Computed values

a mean-field microkinetic model on RPBE//rev-vdW-DF2 (worse than guessing on published processes) predicts that thermal atomic layer deposition of rhodium on Rh(211) with Rh(EtCp)(chd) as the precursor and O3 as the co-reactant (doses: 10 Pa for 2 s then 100 Pa for 10 s, with 5 s purges, chd: 1,3-cyclohexadiene) (remark: this model missed its lab check; every site acts as a step edge in the model; the precursor already loosens a ligand as it lands; the model has no sink for the precursor's carbon, so any that stays limits growth; crowding rests on a rough rule; saturation is unsure, as dense layers rebuild the surface; no growth of Rh, with solid RhO2 favoured; that may be false, as this functional puts deposition too far uphill) has a net Rh growth per cycle (100 °C) of 0.014 atoms/nm².